First-principles data

Mo₂Ti₃, thin (0001)-oriented layer, film thickness ~9 Å, {111}-oriented with respect to the parent cubic axes
functional: DFT-LDA
near-Fermi-level density of states (DOS, window half-width ≈ 0.2 eV): 1.295 states/eV per atom

Pd₂LaCaAs₂ (112̄0) (#164), film thickness 4.3 Å
functional: HSE06 hybrid DFT
near-Fermi-level density of states (DOS, window half-width ≈ 0.2 eV): 0.777 states/eV per atom

PdAg3 (P63/mmc), (0001) surface, 11.6 Å film
functional: HISS
remark: doubtful
near-Fermi-level density of states (DOS, window half-width ≈ 0.2 eV): 0.221 states/eV per atom

MgLa2N2 (I4/mmm)
functional: r2SCAN meta-GGA
near-Fermi-level density of states (DOS, window half-width ≈ 0.2 eV): 0.340 states/eV per atom

Al₂Ag₃Au₃ (101̄0) (#189), film thickness 12.5 Å
functional: GGA-PBEsol
near-Fermi-level density of states (DOS, window half-width ≈ 0.2 eV): 0.301 states/eV per atom

Sc3ZnGa3Ge2 (P-62m), (10-10) surface, 17.6 Å film
functional: HSE06 hybrid DFT
near-Fermi-level density of states (DOS, window half-width ≈ 0.2 eV): 0.337 states/eV per atom

MoWTa₂ (110) (#123), film thickness 4.5 Å
functional: WC
near-Fermi-level density of states (DOS, window half-width ≈ 0.2 eV): 1.301 states/eV per atom

In₂Te, thin (100)-oriented layer, about 9 Å thick, with thallium in place of the outermost indium
functional: HSEsol
near-Fermi-level density of states (DOS, window half-width ≈ 0.2 eV): 0.332 states/eV per atom

TiRu3RhAl3 (P4mm), (110) surface, 6.4 Å film
functional: r2SCAN meta-GGA
near-Fermi-level density of states (DOS, window half-width ≈ 0.2 eV): 0.727 states/eV per atom

Hf2TaSSe5 (Cm)
functional: r2SCAN meta-GGA
near-Fermi-level density of states (DOS, window half-width ≈ 0.2 eV): 0.313 states/eV per atom

Pt₅YMg₄ (#123)
functional: HSE06 hybrid DFT
near-Fermi-level density of states (DOS, window half-width ≈ 0.2 eV): 0.192 states/eV per atom

CuPt₂Co₂ (010) (#44), film thickness 3.6 Å
functional: HISS
near-Fermi-level density of states (DOS, window half-width ≈ 0.2 eV): 0.279 states/eV per atom
spin polarization near the Fermi level: -23.08 %
max. atomic spin moment m_s: 2.372 Bohr magnetons

Pt₅Co₃Fe₂ (#123)
functional: GGA-PBEsol
near-Fermi-level density of states (DOS, window half-width ≈ 0.2 eV): 0.993 states/eV per atom
spin polarization near the Fermi level: -57.82 %
Voigt–Reuss–Hill shear modulus: 118.0 GPa
Young's modulus E in the Hill approximation: 304.7 GPa
elastic tensor component C11: 453.3 GPa
elastic tensor component C12: 108.3 GPa

Sn₃Sb₂As (110) (#139), film thickness 12.0 Å
functional: DFT-LDA
near-Fermi-level density of states (DOS, window half-width ≈ 0.2 eV): 0.423 states/eV per atom

ScNiAl2, (001) film, about 13 Å thick, with Sn for the outermost Al
functional: HISS
remark: doubtful: the average over energy may be far from the value at the Fermi level itself, and can even change the other way
near-Fermi-level density of states (DOS, window half-width ≈ 0.2 eV): 0.529 states/eV per atom

Cr₂Ti₂C₃ (#12)
functional: DFT-LDA
near-Fermi-level density of states (DOS, window half-width ≈ 0.2 eV): 0.666 states/eV per atom

Zn₄CoHf₅ (110) (#123), film thickness 6.8 Å
functional: r2SCAN+rVV10
near-Fermi-level density of states (DOS, window half-width ≈ 0.2 eV): 0.879 states/eV per atom

SnCu₂Zr (101̄0) (#194), film thickness 3.7 Å
functional: GGA-PBEsol
near-Fermi-level density of states (DOS, window half-width ≈ 0.2 eV): 0.444 states/eV per atom

Ga₂AgRhLa (#129)
functional: r2SCAN+D3(BJ)-ATM+SOC
near-Fermi-level density of states (DOS, window half-width ≈ 0.2 eV): 0.497 states/eV per atom

Au₃Pt (110) (#47), film thickness 11.6 Å
functional: HSE06 hybrid DFT
near-Fermi-level density of states (DOS, window half-width ≈ 0.2 eV): 0.261 states/eV per atom

Co₄Fe₃ (001) (#139), film thickness 9.8 Å
functional: GGA-PBEsol
near-Fermi-level density of states (DOS, window half-width ≈ 0.2 eV): 0.527 states/eV per atom
spin polarization near the Fermi level: -38.85 %
max. atomic spin moment m_s: 2.713 Bohr magnetons

Al₂Pd₄TiHf (112̄0) (#187), film thickness 4.2 Å
functional: r2SCAN meta-GGA
near-Fermi-level density of states (DOS, window half-width ≈ 0.2 eV): 0.886 states/eV per atom

Ir₃V (0001) (#194), film thickness 8.6 Å
functional: HSE06 hybrid DFT
near-Fermi-level density of states (DOS, window half-width ≈ 0.2 eV): 0.447 states/eV per atom

Ir₂LaGeSi (100) (#107), film thickness 16.5 Å
functional: HSE06 hybrid DFT
near-Fermi-level density of states (DOS, window half-width ≈ 0.2 eV): 0.341 states/eV per atom

MgCa₄ (001) (#114), film thickness 15.4 Å
functional: DFT-LDA
remark: doubtful
near-Fermi-level density of states (DOS, window half-width ≈ 0.2 eV): 1.289 states/eV per atom

ZnSc₂Mg (110) (#225), film thickness 4.8 Å
functional: BEEF-vdW
near-Fermi-level density of states (DOS, window half-width ≈ 0.2 eV): 1.312 states/eV per atom

CuPd₂Mg₆ (112̄0) (#164), film thickness 9.1 Å
functional: GGA-PBEsol
remark: doubtful
near-Fermi-level density of states (DOS, window half-width ≈ 0.2 eV): 0.401 states/eV per atom

AlPtCa (100) (#129), film thickness 6.3 Å
functional: r2SCAN meta-GGA
remark: doubtful
near-Fermi-level density of states (DOS, window half-width ≈ 0.2 eV): 0.426 states/eV per atom

BaCoAuP (P4/nmm)
functional: HSE06 hybrid DFT
near-Fermi-level density of states (DOS, window half-width ≈ 0.2 eV): 0.348 states/eV per atom
spin polarization near the Fermi level: 21.18 %
max. atomic spin moment m_s: 0.830 Bohr magnetons

CrAg₂O₂, thin (101̄0)-oriented layer, approximately 10 Å thick
functional: r2SCAN meta-GGA
near-Fermi-level density of states (DOS, window half-width ≈ 0.2 eV): 0.253 states/eV per atom
spin polarization near the Fermi level: 65.78 %
max. atomic spin moment m_s: 2.511 Bohr magnetons

WVTaSi₆ (010) (#42), film thickness 4.0 Å
functional: HSE06 hybrid DFT
near-Fermi-level density of states (DOS, window half-width ≈ 0.2 eV): 0.673 states/eV per atom

CrAl (Imma), (110) surface, 8.6 Å film
functional: TASK
remark: doubtful
near-Fermi-level density of states (DOS, window half-width ≈ 0.2 eV): 0.504 states/eV per atom
spin polarization near the Fermi level: 20.84 %
max. atomic spin moment m_s: 3.930 Bohr magnetons